First-principles data

- yttrium iridium silicide Y2IrSi in Amm2, +2% [001] uniaxial strain, lateral dimensions fixed: PET-OMat-S (machine-learned potential) energy difference ΔE with respect to the unstrained lattice 3.317 meV per atom, σ_uniaxial (tensile > 0) 2.362 GPa
- NbVN2 in Pmc21: SevenNet-0 (machine-learned potential) GH 104.5 GPa, Young's modulus E in the Hill approximation 280.9 GPa, Poisson's ratio (Voigt–Reuss–Hill average) 0.344, aggregate compressional wave velocity VP 7.904 km/s, polycrystalline shear wave velocity 3.851 km/s, ΘD (elastic) 595.3 K